formula & system & method & remark & segregation energy relative to a substitutional site in bulk NiSi (negative = favorable segregation) [eV] \\
\hline
C substituting for Si at the coincidence interface of Pnma NiSi(010) with two sheets of graphene & substituting for Si 2.4 Å from the interface plane, one solute atom per 1.13 nm², matched at 4:21 surface cells, rotated by 12.6°, graphene strained by 2.4% and 1% & r2SCAN+rVV10 & not checked against measurements; an idealized interface, with no sites tried inside the graphene; a lower, rearranged form isn't counted; the solute relaxes over 1 Å off that site & -1.26 \\
MnP-type NiSi with Zn substituted on Ni sites at the (011) twin boundary & Ni-site substitution at the site of greatest compression, GB area per solute 0.66 nm² & r²SCAN & not checked against measurements & 0.01 \\